Calculated properties

gas-phase reaction Fe(CO)4(N2) → Fe(CO)3(N2) + CO by CCSD(T)//PBE0-D3(BJ) (remark: a ground state's spin is unsure; the program warned about an electronic state; a large T1 diagnostic) -> bond dissociation enthalpy at 298 K 144.8 kJ mol⁻¹